Computed values

[r2SCAN+rVV10] sodium lanthanum sulfide (R-3m, no. 166): theoretical density = 3.74 g cm⁻³, energy relative to competing phases = -43 meV atom⁻¹, cohesive energy per atom = 5.01 eV/atom
[PBE] Rb2Hg3Se4 (Ibam, no. 72): theoretical density = 6.12 g cm⁻³, energy relative to competing phases = -66 meV atom⁻¹, cohesive energy per atom = 1.99 eV/atom